Simulation summary

orthorhombic Cu1 K1 Se3 Zr1 in No. 63, Sm substitutional on Cu, at the defect's most favorable μ limit
functional: r²SCAN with HSE06 band edges
remark: further charges may be stable
formation energy with Fermi level in mid gap: 2.43 eV

MgGeN2 in Cm, Ge on N's site, site 2a at 0.2 0 0.09
functional: r²SCAN with HSE06 band edges
remark: further charges may be stable
zero phonon line (hole capture at charge -1): 2.01 eV
relaxation energy (hole capture at charge -1): 0.49 eV
mean phonon energy (hole capture at charge -1): 64 meV
lower bound on the Huang Rhys factor (hole capture at charge -1): 7.7
classical barrier to nonradiative capture (hole capture at charge -1): 1.18 eV
emission peak if radiative (hole capture at charge -1): 1.52 eV

wurtzite BeO, F_O–B_Be
functional: PBE0
remark: B_Be–F_O can rearrange into a lower defect
transition level above valence band (+2/+1): 6.31 eV
transition level above valence band (+1/0): 6.55 eV
transition level above valence band (0/-1): 8.06 eV
transition level above valence band (-1/-2): 8.10 eV

bismuth ruthenium oxide (BiRuO5) in P1, No. 1, (001)-oriented surface, terminated by O over 2 O and, on the other side, terminated by O over O and O
functional: r²SCAN+rVV10
mean surface energy: 0.14 J/m²
cleavage energy: 17.3 meV/Å²
mean tensile surface stress averaged over directions: 0.1 N/m